Calculated properties

According to PET-MAD-S 1.6 (machine-learned potential), Cs2PdMgBr6 in I4/mmm has a volume of 32.2 Å³/atom.
According to HSE06, Rb3TaTe4 in I-43m (+3.6% biaxial strain in the (001) plane) has a volume of 47.1 Å³/atom.
According to HSE06, GeTiO3 in P4mm (at 4 GPa) has a volume of 12.0 Å³/atom.
According to PBEsol, Sc2N in P63mc has a volume of 15.7 Å³/atom.